Simulation summary

CaMg14NiO16 (Pmmm), at 600 K by r²SCAN+U -> median free path (heat carriers) 79 nm, median speed (heat carriers) 5.8 km/s, median lifetime (heat carriers) 14 ps
B1 NaI, at 300 K by r²SCAN+rVV10 -> median free path (heat carriers) 19 nm, median speed (heat carriers) 1.4 km/s, median lifetime (heat carriers) 14 ps
ordered Mg0.5Cd0.5S (R3m), at 300 K by r²SCAN -> median free path (heat carriers) 63 nm, median speed (heat carriers) 2.4 km/s, median lifetime (heat carriers) 29 ps
ScInTe3 (Cmc2_1), at 600 K by r²SCAN+rVV10 -> median free path (heat carriers) 24 nm, median speed (heat carriers) 1.6 km/s, median lifetime (heat carriers) 14 ps
YBiO3 (R-3), at 300 K by r²SCAN -> median free path (heat carriers) 28 nm, median speed (heat carriers) 2.2 km/s, median lifetime (heat carriers) 13 ps
Al2S3 (I4_1/amd), at 600 K by r²SCAN -> median free path (heat carriers) 31 nm, median speed (heat carriers) 4.1 km/s, median lifetime (heat carriers) 6.3 ps
CoAs2 (P21/c), at 600 K by r²SCAN -> median free path (heat carriers) 31 nm, median speed (heat carriers) 3.0 km/s, median lifetime (heat carriers) 9.6 ps
GdVO4 (P4/nbm), at 300 K by r²SCAN -> median free path (heat carriers) 27 nm, median speed (heat carriers) 2.9 km/s, median lifetime (heat carriers) 7.1 ps
NdHo3S6 (P21/m), at 600 K by r²SCAN -> median free path (heat carriers) 18 nm, median speed (heat carriers) 2.2 km/s, median lifetime (heat carriers) 8.2 ps
SrMn2(P2O7)2 (P-1), at 300 K by r²SCAN+U -> median free path (heat carriers) 9.8 nm, median speed (heat carriers) 2.8 km/s, median lifetime (heat carriers) 3.5 ps
NdZnSbO (P4/nmm), at 600 K by r²SCAN -> median free path (heat carriers) 4.8 nm, median speed (heat carriers) 2.0 km/s, median lifetime (heat carriers) 2.9 ps
Mg2GeS4 (Pnma), at 300 K by r²SCAN -> median free path (heat carriers) 39 nm, median speed (heat carriers) 3.1 km/s, median lifetime (heat carriers) 11 ps
WMo3Te2Se2S4 (P3m1), at 300 K by r²SCAN+rVV10 -> median free path (heat carriers) 170 nm, median speed (heat carriers) 2.8 km/s, median lifetime (heat carriers) 39 ps
olivine-type NaEuGeO4, at 600 K by r²SCAN -> median free path (heat carriers) 14 nm, median speed (heat carriers) 2.5 km/s, median lifetime (heat carriers) 5.5 ps
RuO2F (Pnna), at 300 K by r²SCAN -> median free path (heat carriers) 48 nm, median speed (heat carriers) 2.4 km/s, median lifetime (heat carriers) 17 ps
FeIn2PuO8 (Cmmm), at 300 K by r²SCAN+U -> median free path (heat carriers) 33 nm, median speed (heat carriers) 2.9 km/s, median lifetime (heat carriers) 10 ps